## Ag2(ClO4)(SCN) [C2/c, No. 15], Mg_i
the study of a defect (r2SCAN, against HSE06's band edges) results
defect formation energy (DFE) with EF at the center of the band gap, under defect-favoring growth conditions: 4.54 eV
energy to form the interstitial from its elemental reservoir at a mid-gap Fermi level: -1.93 eV

## AgIn3As2Te2 [P-4m2, No. 115], Al_i
the study of a defect (r2SCAN+rVV10, against HSE06's band edges) results
defect formation energy (DFE) with EF at the center of the band gap, under defect-favoring growth conditions: 2.39 eV
energy to form the interstitial from its elemental reservoir at a mid-gap Fermi level: 1.44 eV

## Sm3Cu3Sb4 [I-43d, No. 220], H_i
the study of a defect (r2SCAN, against HSE06's band edges) results
defect formation energy (DFE) with EF at the center of the band gap, under defect-favoring growth conditions: 1.38 eV

## marcasite FeTe2 [Pnnm], Ir on Fe's site
the study of a defect (r2SCAN, against HSE06's band edges) results
defect formation energy (DFE) with EF at the center of the band gap, under defect-favoring growth conditions: 0.22 eV

## ordered Mg0.5Hg0.5Se0.5S0.5 [R3m, No. 160], Ag_i
the study of a defect (r2SCAN+rVV10, against HSE06's band edges) results
defect formation energy (DFE) with EF at the center of the band gap, under defect-favoring growth conditions: 0.72 eV
energy to form the interstitial from its elemental reservoir at a mid-gap Fermi level: 0.72 eV

## Zn2TaN3 [Cmc21, No. 36], O_i
the study of a defect (r2SCAN, against HSE06's band edges) results
defect formation energy (DFE) with EF at the center of the band gap, under defect-favoring growth conditions: 3.66 eV
energy to form the interstitial from its elemental reservoir at a mid-gap Fermi level: 0.15 eV

## CuInSnSe4 [I-4, No. 82], Zn_i
the study of a defect (r2SCAN, against HSE06's band edges) results
defect formation energy (DFE) with EF at the center of the band gap, under defect-favoring growth conditions: 0.71 eV
energy to form the interstitial from its elemental reservoir at a mid-gap Fermi level: -0.62 eV

## alpha-germanium, Ni_i
the study of a defect (r2SCAN, against HSE06's band edges) results
defect formation energy (DFE) with EF at the center of the band gap, under defect-favoring growth conditions: 2.02 eV
energy to form the interstitial from its elemental reservoir at a mid-gap Fermi level: 1.50 eV

## MgBeTe2 [I-42d, No. 122], N_i
the study of a defect (r2SCAN+rVV10, against HSE06's band edges, with one trapped carrier's self-interaction removed) results
defect formation energy (DFE) with EF at the center of the band gap, under defect-favoring growth conditions: 3.81 eV
energy to form the interstitial from its elemental reservoir at a mid-gap Fermi level: 1.91 eV

## AgCuHgGeTe4 [I-4, No. 82], H_i
the study of a defect (r2SCAN, against HSE06's band edges) results
defect formation energy (DFE) with EF at the center of the band gap, under defect-favoring growth conditions: 1.40 eV

## ZnInGaO4 (IGZO) [R3m, No. 160], Mn_Ga
the study of a defect (r2SCAN, against HSE06's band edges) results
defect formation energy (DFE) with EF at the center of the band gap, under defect-favoring growth conditions: -0.15 eV

## ordered InAs0.75P0.25 [Pmm2, No. 25], Fe_i
the study of a defect (r2SCAN+rVV10, against HSE06's band edges) results
defect formation energy (DFE) with EF at the center of the band gap, under defect-favoring growth conditions: 1.90 eV
energy to form the interstitial from its elemental reservoir at a mid-gap Fermi level: 1.64 eV

## ordered In0.25Al0.75N [Cm, No. 8], Fe_In
the study of a defect (r2SCAN, against HSE06's band edges) results
defect formation energy (DFE) with EF at the center of the band gap, under defect-favoring growth conditions: -0.08 eV

## ordered MgSe0.75S0.25 [R3m, No. 160], P_Se
the study of a defect (r2SCAN+rVV10, against HSE06's band edges) results
defect formation energy (DFE) with EF at the center of the band gap, under defect-favoring growth conditions: 1.25 eV

## Zn2Mo3O8 [P63mc, No. 186], Cr_Mo
the study of a defect (r2SCAN, against HSE06's band edges) results
defect formation energy (DFE) with EF at the center of the band gap, under defect-favoring growth conditions: 1.06 eV

## Sb2Te3 (antimony tritelluride) [C2/m, No. 12], Br_i
the study of a defect (r2SCAN+rVV10, against HSE06's band edges) results
defect formation energy (DFE) with EF at the center of the band gap, under defect-favoring growth conditions: 1.55 eV
energy to form the interstitial from its elemental reservoir at a mid-gap Fermi level: 0.47 eV

## Al2CO [R-3m], interstitial Ni
the study of a defect (r2SCAN, against HSE06's band edges) results
defect formation energy (DFE) with EF at the center of the band gap, under defect-favoring growth conditions: 4.03 eV
energy to form the interstitial from its elemental reservoir at a mid-gap Fermi level: 3.00 eV

## TiS3 (titanium trisulphide) [P21/m, No. 11], F_i
the study of a defect (r2SCAN+rVV10, against HSE06's band edges) results
defect formation energy (DFE) with EF at the center of the band gap, under defect-favoring growth conditions: 2.21 eV
energy to form the interstitial from its elemental reservoir at a mid-gap Fermi level: -1.20 eV

## Ir3Si5 [P21/c, No. 14], Cu_i
the study of a defect (r2SCAN, against HSE06's band edges) results
defect formation energy (DFE) with EF at the center of the band gap, under defect-favoring growth conditions: 0.36 eV
energy to form the interstitial from its elemental reservoir at a mid-gap Fermi level: 0.36 eV

## ordered Rb0.5Li0.5Cl [Cmcm, No. 63], H_i
the study of a defect (r2SCAN, against HSE06's band edges) results
defect formation energy (DFE) with EF at the center of the band gap, under defect-favoring growth conditions: 2.16 eV

## Sr3P2 (tristrontium diphosphide) [C2/m, No. 12], Ge_P
the study of a defect (r2SCAN+rVV10, against HSE06's band edges) results
defect formation energy (DFE) with EF at the center of the band gap, under defect-favoring growth conditions: 0.86 eV

## monoclinic GeP [C2/m], interstitial Ca
the study of a defect (r2SCAN+rVV10, against HSE06's band edges) results
defect formation energy (DFE) with EF at the center of the band gap, under defect-favoring growth conditions: 2.40 eV
energy to form the interstitial from its elemental reservoir at a mid-gap Fermi level: -0.54 eV

## Cu2Al2TeS3 [C2], interstitial Zn
the study of a defect (r2SCAN, against HSE06's band edges) results
defect formation energy (DFE) with EF at the center of the band gap, under defect-favoring growth conditions: 2.77 eV
energy to form the interstitial from its elemental reservoir at a mid-gap Fermi level: 2.01 eV

## ordered CdSiAs1.5P0.5 [C2, No. 5], Be_i
the study of a defect (r2SCAN, against HSE06's band edges) results
defect formation energy (DFE) with EF at the center of the band gap, under defect-favoring growth conditions: 2.76 eV
energy to form the interstitial from its elemental reservoir at a mid-gap Fermi level: 2.06 eV

## Sr2HfO4 [P42/ncm, No. 138], Sb_Hf
the study of a defect (r2SCAN, against HSE06's band edges, with one trapped carrier's self-interaction removed) results
defect formation energy (DFE) with EF at the center of the band gap, under defect-favoring growth conditions: -0.14 eV
defect formation energy at mid-gap on the lowest-energy site under the most favorable growth conditions: -0.14 eV

## ordered CdSn0.5Si0.5P2 [I-4, No. 82], Ga_Si
the study of a defect (r2SCAN, against HSE06's band edges) results
defect formation energy (DFE) with EF at the center of the band gap, under defect-favoring growth conditions: 0.27 eV
defect formation energy at mid-gap on the lowest-energy site under the most favorable growth conditions: 0.27 eV

## Ti2SnO6 [P-31m, No. 162], Sc_Ti
the study of a defect (r2SCAN, against HSE06's band edges, with one trapped carrier's self-interaction removed) results
defect formation energy (DFE) with EF at the center of the band gap, under defect-favoring growth conditions: 1.12 eV

## ZnBeSi2N4 [I-4, No. 82], Ag_i
the study of a defect (r2SCAN, against HSE06's band edges) results
defect formation energy (DFE) with EF at the center of the band gap, under defect-favoring growth conditions: 6.20 eV
silver interstitial defect formation energy relative to the pure element, with the Fermi level at midgap: 6.20 eV

## Bi12SiO20 (bismuth silicon oxide) [I23, No. 197], Ga_Si
the study of a defect (r2SCAN, against HSE06's band edges, with one trapped carrier's self-interaction removed) results
defect formation energy (DFE) with EF at the center of the band gap, under defect-favoring growth conditions: -0.17 eV

## SbS2 [C2/m], Sb on S's site
the study of a defect (r2SCAN+rVV10, against HSE06's band edges) results
defect formation energy (DFE) with EF at the center of the band gap, under defect-favoring growth conditions: 1.53 eV

## ordered In0.875Al0.125Sb [F-43m, No. 216], Na_i
the study of a defect (r2SCAN+rVV10, against HSE06's band edges) results
defect formation energy (DFE) with EF at the center of the band gap, under defect-favoring growth conditions: 0.27 eV
energy to form the interstitial from its elemental reservoir at a mid-gap Fermi level: -0.49 eV

## Dy2O3 (dysprosium(III) oxide) [P-3m1, No. 164], H_i
the study of a defect (r2SCAN, against HSE06's band edges) results
defect formation energy (DFE) with EF at the center of the band gap, under defect-favoring growth conditions: 1.57 eV